r2SCAN+rVV10 gives the reaction Si-H + CH3OH → Si-OCH3 + H2 of one molecule with one Si-H bond in non-crystalline SiCN hydrogenated to 39 at.% H (cell formula Si36N22C28H54) (at one 1.49 Å bond picked as typical, with the attacked Si bonded to 1 H, 2 N and 1 C, and the leaving H to 1 Si, with the molecule beside it, before it reacts) (remark: the glass is a bond-switching model) a Bader charge of the attacked Si of 2.91 e, a Bader charge of the leaving H of -0.68 e, a Bader charge of the molecule's O of -1.19 e and a Bader charge of the transferred H of 0.62 e.
r2SCAN+rVV10 predicts that the reaction Si-C + H2 → Si-H + H-C of one molecule with one Si-C bond in a-SiC:H with 42 at.% H (modeled as Si40C44H60) (at one 1.88 Å bond picked as typical, with the attacked Si bonded to 1 H and 3 C, and the leaving C to 2 H and 2 Si at angles of 108°, 111° and 112° to the bond, in the product) (remark: the glass is a bond-switching model) has a Bader charge of the attacked Si of 2.68 e, a Bader charge of the leaving C of -0.65 e, a Bader charge of the molecule's attacking H of -0.66 e and a Bader charge of the transferred H of -0.04 e.
r2SCAN+rVV10 predicts that the reaction Si-O + H2O → Si-OH + H-O of one molecule with one Si-O bond in amorphous porous organosilicate (SiCOH) with a 2:3 molar ratio of methyl groups to silicon (Si27C18O45H54 structural model) (at one 1.63 Å bond picked for a low product, with the attacked Si bonded to 3 O and 1 C, and the leaving O to 2 Si at an angle of 160° to the bond, at the transition state) (remark: the glass is a bond-switching model) has a Bader charge of the attacked Si of 3.14 e, a Bader charge of the leaving O of -1.53 e, a Bader charge of the molecule's O of -1.41 e and a Bader charge of the transferred H of 0.67 e.